Calculated properties

HfTa2C3 in Immm by r²SCAN → volume 12 Å³ per atom
YNiP in P63/mmc by r²SCAN → volume 17 Å³ per atom
Na3LuF6 in R3 by r²SCAN → volume 14 Å³ per atom
Al4 Fe3 Mn2 in I4/mmm by r²SCAN → volume 13 Å³ per atom